bare (110)-oriented Mo, band of the antisymmetric C-H stretch of CH3 bonded to Al and Mo (one mode per cell) at the reacting site after the step AlMe3 → AlMe2* + Me*, computational cell 1.1 nm² in area; r2SCAN+rVV10 (remark: not checked against measurements; the product may have lower forms); IIR per cell (E ⊥ surface) 0.0 km/mol
rutile titanium(IV) oxide, Co-for-Ti substitution (CoTi), charge -1, spin 2, about D2h symmetry, nucleus: Ti with 6 O at 1.94 to 1.99 Å, 3.55 Å from the atom with the most spin, mean of 4 alike; HSE06 (remark: the ground state is unsure); Voronoi spin population of the atom 0.008 electrons; integrated p spin density inside the atomic PAW sphere 0.001 electrons; integrated d spin density inside the atomic PAW sphere 0.007 electrons
hexagonal boron nitride, Cu interstitial defect (Cu_{i}); HSE06 (remark: a lower state may be missing; less sure for a partly filled d or f shell; a charge may not be stable; the host's gap may be too narrow; this method missed its lab check); (+/0) donor level above the valence band 4.36 eV; (+/0) donor level below the conduction band 1.15 eV; (0/-) acceptor level above the valence band 4.55 eV; (0/-) acceptor level below the conduction band 0.97 eV
OH⁻-mediated aqueous cleavage, with N(CH3)4⁺, of the Si-Si bond of SiF2-Si on a cage edge, in a ten-atom silicon cluster model capped with H mimicking a (100) face, reactants plus 3 explicit H2O, preformed etchant complex conc. 1 M, associative mechanism; ωB97M-V/SMD//B3LYP-D4 (remark: this method missed its lab check; no saddle was found, so a constrained structure stands in for it); electronic energy ΔE of transition state 1 (hydrogen transfer and Si–O bond formation) referenced to the free reactants -29.2 kJ/mol
amorphous gallium-zinc oxide (1:1 Ga:Zn), O atom (bonded to 1 Ga and 3 Zn; 3.90 Å from the defect) at interstitial H (charge -1; as H on metal; nearest metals Ga at 1.6 Å, Zn at 2.2 Å, Ga at 2.5 Å, Zn at 2.9 Å and Zn at 3.0 Å); r²SCAN (remark: not checked against measurements; a learned potential made the glass; usually not the lowest form at this charge; without the cell's charged background, about 0.2 eV higher per unit of positive charge; with the core hole its sign may differ); initial-state chemical shift of the O 1s binding energy from its mean in the defect-free film 0.33 eV; O 1s BE shift (initial state only, same atom, defective minus pristine) -0.27 eV
zinc-blende GaAs [F-43m], Si on Ga's site next to a vacancy of As, charge +1, spin 1/2, about Cs symmetry, nucleus: As with 4 Ga at 2.45 to 2.46 Å, 6.18 Å from the atom with the most spin, mean of 2 alike; r2SCAN on HSE06 geometries (remark: this charge is never the stable one; the isotropic part lacks core polarization; in a test radical the isotropic part was over 25% off the all-electron value); Fermi contact hyperfine constant of ⁷⁵As 29.7 MHz; ⁷⁵As anisotropic hyperfine constant b (A∥ = a + 2b) 5.93 MHz
ZrO2 in the polar orthorhombic phase (space group Pca2_1, No. 29) with uncompensated V_O on 1.56% of O sites, (001) film at +2% biaxial strain, Zr32O63 cell, lowest unconstrained path found for polarization reversal in 32 formula units; r²SCAN (remark: not checked against measurements; the path passes a structure below both polar states; a path that begins at a vacancy wasn't tried); polarization switching barrier 13.4 meV per formula unit
amorphous Ga2O3, O atom (bonded to 3 Ga; 3.42 Å from the defect) at interstitial H (charge +1; as a hydroxyl; nearest metals Ga at 2.4 Å, Ga at 2.7 Å, Ga at 3.1 Å, Ga at 3.3 Å and Ga at 3.3 Å); HSE06 on r2SCAN geometries (remark: such values missed their lab check; a learned potential made the glass); ¹⁷O C_Q 5.39 MHz